alpha-cristobalite SiO2 (101) surface, single silanol coverage 4.9 /nm², reaction O-Fe(C5H5)* + H2S → O-Fe(SH)* + CpH (co-reactant's ligand exchange; following O-H* + FeCp2 → O-Fe(C5H5)* + CpH; the grafted Fe is bonded to one O and one OH of the surface), 1.63 nm² cell
functional: transition-state theory on ωB97M-V//r2SCAN+rVV10
remark: r2SCAN+rVV10 missed its lab check on barriers
log10 of the rate constant in s⁻¹ from the adsorbed state at 300 °C: 6.1
log10 of the rate constant in s⁻¹ from the adsorbed state at 400 °C: 7.1